First-principles data

According to SevenNet-l3i5 (machine-learned potential), Ge₂MoNbSi₂ (No. 38) has a GH of 84.49 GPa, an aggregate Young's modulus Y (VRH) of 218.9 GPa, a ν (Hill average) of 0.295, a longitudinal wave velocity of the polycrystalline aggregate of 6.337 km/s, an aggregate shear-wave velocity VS of 3.416 km/s and a θD from elastic constants of 461.2 K.
According to PET-MAD-S 1.6 (machine-learned potential), Al₄GaInP₆ (No. 156) (remark: without LO-TO splitting) has a highest-frequency Γ mode without LO–TO splitting of 473 cm-1.
According to Hartree-Fock, Ga3P2As (I-4m2) (on the lattice of Al3P2As) has a calculated lowest direct band-gap energy E_dir of 7.756 eV.
According to DFT-r2SCAN, Cu2GaAlTe2Se2 (C2) has a minimum optical phonon frequency ω_min at the Γ point (imaginary modes negative) of 60.27 cm-1.
At the HSEsol level, Ag2CO3 (P21/m) (at 4 GPa) shows a calculated band gap Eg of 1.85 eV. In the lab, Ag2CO3 (monoclinic, P21/m) at ambient pressure shows a band gap of 2.5 eV.
At the DFT-PBEsol level, BaOSnSr₂ (No. 123) shows a GH of 33.33 GPa, an aggregate Young's modulus Y (VRH) of 80.44 GPa, a single-crystal elastic constant C11 of 83.16 GPa, a single-crystal elastic constant C12 of 31.47 GPa, a single-crystal elastic constant C13 of 21.93 GPa and a single-crystal elastic constant C33 of 94.33 GPa.
According to PBEsol+DMFT, VTiSiC3 (P3m1) (+3.6% shear strain between [11-20] and [1-100]) has a largest local d moment surviving at long times in the paramagnet of 0.138 μB, a maximum equal-time d-shell moment of 1.659 μB and a quasi-particle mass in units of the bare band mass of 1.112.
According to DFT-PBEsol, BaBi₂CaI₂O₄ (No. 38) (remark: doubtful: two programs disagree under PBEsol) has a harmonic average of the effective mass of holes over crystal directions of 0.911 m_e.
According to DFT-r2SCAN, HfTi (No. 51) (remark: doubtful: it relaxed to a cell whose proportions differ from the given one's by over 8%) has a D(E) averaged from about 0.2 eV below to about 0.2 eV above EF of 0.901 states/eV per atom, a mean Fermi speed of 3.101 10⁵ m/s, a direction-averaged ωp of 3.807 eV and an orientation-averaged ρλ product of 13.50 10⁻¹⁶ Ω m².
According to DFT-HSE06, TaAl3 (P4/mmm) (remark: doubtful) has a D(E) averaged from about 0.2 eV below to about 0.2 eV above EF of 0.304 states/eV per atom.
According to DFT-PBEsol, Rh₇Ru (No. 225) (on the lattice of RuPt7) has a total EPC strength λ of 0.538 and a mean free path le of conduction electrons at 300 K of 4.269 nm.
At the DFT-r2SCAN level, BeCd₃Te₄ (No. 160) shows a minimum optical phonon frequency ω_min at the Γ point (imaginary modes negative) of 24.28 cm-1, an average high-frequency dielectric constant of 7.361 and a static refractive index n(0) averaged over directions of 2.713.
At the DFT-PBEsol level, Cl₆Li₂RbY (No. 148) (+1.8% shear strain between [0001] and [1-100]) shows a minimum optical phonon frequency ω_min at the Γ point (imaginary modes negative) of 44.93 cm-1.
At the DFT-r2SCAN level, AgCa₂Pd₂ (No. 71) shows a D(E) averaged from about 0.2 eV below to about 0.2 eV above EF of 0.303 states/eV per atom, a direction-averaged ωp of 4.785 eV and an orientation-averaged ρλ product of 17.38 10⁻¹⁶ Ω m².
According to DFT-HSE06, Cl₃Cs₂Tl (No. 71) has an E_f of -1.75 eV per atom.
According to DFT-r2SCAN, Al₃BaMg (No. 119) has a basal-plane ρe-ph at 300 K of 18.86 μΩ cm, a phonon-induced electrical resistivity in the c direction at 300 K of 43.22 μΩ cm, a total EPC strength λ of 0.309 and a mean free path le of conduction electrons at 300 K of 10.55 nm.
At the rSCAN level, N₃NbVZr (No. 182) shows a magnetization M of 0.11 μB per atom.
According to r2SCAN+SOC, BeCl₄Li₂ (No. 121) has a volume of 21.7 Å³/atom.
According to DFT (LDA), AuLa₂ (No. 166) has a D(E) averaged from about 0.2 eV below to about 0.2 eV above EF of 1.586 states/eV per atom and a mean Fermi speed of 2.507 10⁵ m/s.
According to SCAN, NaPSe3 (C2/m) (remark: doubtful: it includes the strain energy of another functional's geometry) has an E_f of -0.50 eV per atom.
According to vdW-DF-cx, KRbLi2Cd2O4 (Cm) has a harmonic average of the effective mass of holes over crystal directions of 0.953 m_e.
According to DFT-r2SCAN, Rh₂Ru (No. 164) has a D(E) averaged from about 0.2 eV below to about 0.2 eV above EF of 1.044 states/eV per atom, a mean Fermi speed of 5.627 10⁵ m/s, a direction-averaged ωp of 8.984 eV, an ab-plane unscreened plasma frequency of 9.530 eV, a ħω_p,c of 7.780 eV and an orientation-averaged ρλ product of 4.154 10⁻¹⁶ Ω m².
According to DFT-HSE06, BNiRh₂Sc (No. 123) has a single-crystal elastic constant C33 of 361.9 GPa, a single-crystal elastic constant C44 of 70.12 GPa, a ν (Hill average) of 0.295, a longitudinal wave velocity of the polycrystalline aggregate of 6.385 km/s, an aggregate shear-wave velocity VS of 3.445 km/s and a θD from elastic constants of 488.7 K.
According to DFT (LDA), CaCuFTe (No. 129) (+1.5% biaxial strain in the (001) plane, other dimensions held) has a calculated band gap Eg of 1.27 eV.